First-principles data

Compound; Symmetry; Case; Method; Remark; Specific surface energy [J/m²]
SnAu3Pd4; I4/mmm; (100) slab, 8.4 Å film; PET-OMAD-S (machine-learned potential); -; 1.4
Al2Cs2P2S; C2/m; (010) slab, 9.9 Å film; SevenNet-l3i5 (machine-learned potential); -; 0.3
AgFeO2; C2/c; (001) surface, 5.0 Å film; hybrid DFT (HSE06); doubtful: it includes the strain energy of another functional's geometry; 0.0
MgRbSbBr6; P312; (11-20) slab, 3.5 Å film; hybrid DFT (HSE06); doubtful: the cell's symmetry or starting geometry may have kept it from a lower structure; 0.1
Au3TiMg2; P4/mmm; (101) slab, 12.1 Å film; DFT (LDA); doubtful: it includes the strain energy of another functional's geometry; 1.9
SnTi2O6; P-31m; (10-10) slab, 13.0 Å film; DFT (PBEsol); -; 1.7
InZr2N; Cmcm; (001) slab, 4.6 Å film; r2SCAN+SOC; doubtful: it includes the strain energy of another functional's geometry; 1.3
LaZnNiGe2; I-4m2; (100) surface, 6.2 Å film; DFT (r2SCAN); -; 1.3
Fe4LuGe2; P42/mnm; (100) slab, 10.5 Å film; hybrid DFT (HSE06); doubtful: it includes the strain energy of another functional's geometry; 1.8
Cu2V; P6/mmm; (10-10) slab, 17.9 Å film; DFT (PBEsol); -; 2.7
Mo5V6Ti; Cmmm; (010) slab, 19.4 Å film; vdW-DF3-opt2; doubtful: it includes the strain energy of another functional's geometry; 2.9
SnAu; Pnma; (100) slab, 13.0 Å film; DFT (r2SCAN); -; 0.7
Cd3MgS3Se; Cm; (010) slab, 8.3 Å film; DFT (r2SCAN); -; 0.5
IrCuS2; P21/m; (110) slab, 12.2 Å film; vdW-DF2; doubtful: it includes the strain energy of another functional's geometry; 0.8
GaTi3; Pm-3m; (111) slab, 9.2 Å film; PET-MAD-S 1.6 (machine-learned potential); -; 2.0
In4AuNi; P4/mmm; (101) slab, 7.3 Å film; AM05; doubtful: it includes the strain energy of another functional's geometry; 0.8
ScYAs; P4/nmm; (101) slab, 3.6 Å film; HISS; doubtful: it includes the strain energy of another functional's geometry; 1.1
PtNbSi; Pnma; (010) slab, 5.7 Å film; HISS; doubtful: it includes the strain energy of another functional's geometry; 2.7
rutile SnO2; -; (101) slab, 8.0 Å film; hybrid DFT (HSE06); -; 1.7
CdLiBO3; P-1; (110) slab, 8.8 Å film; DFT (PBEsol); -; 1.0
MnSc3C3; Cmcm; (001) slab, 4.7 Å film; hybrid DFT (HSE06); doubtful: it includes the strain energy of another functional's geometry; 1.5
InBr2; Pnna; (001) slab, 10.3 Å film; DFT (r2SCAN); -; 0.1
CoTa5; Cmmm; (010) slab, 13.3 Å film; hybrid DFT (HSE06); doubtful: it includes the strain energy of another functional's geometry; 2.7
Ag4Sc; I4/m; (110) slab, 4.6 Å film; r2SCAN+SOC; doubtful: it includes the strain energy of another functional's geometry; 1.2
Ca2BaBr6; P-31m; (11-20) slab, 14.7 Å film; vdW-DF2; doubtful: it includes the strain energy of another functional's geometry; 0.3
ordered WGe0.5Si1.5; P21/m; (010) slab, 9.1 Å film; r2SCAN+SOC; -; 2.2
Pt2Ca2Ge; Fdd2; (100) slab, 9.7 Å film; hybrid DFT (HSE06); doubtful: it includes the strain energy of another functional's geometry; 1.2
SnNiCuAg; R-3m; (10-10) slab, 3.8 Å film; DFT (LDA); doubtful: it includes the strain energy of another functional's geometry; 1.6
AgOF; C2/m; (010) slab, 9.6 Å film; r2SCAN+D3(BJ); -; 0.3
VO; P4/nmm; (100) slab, 12.6 Å film; r2SCAN+D3(BJ); -; 1.1
Hf2PtSi2; P4/mbm; (100) surface, 12.6 Å film; DFT (r2SCAN); -; 2.0
HgSr2AsSb; Cmc21; (100) slab, 6.9 Å film; hybrid DFT (HSE06); -; 0.6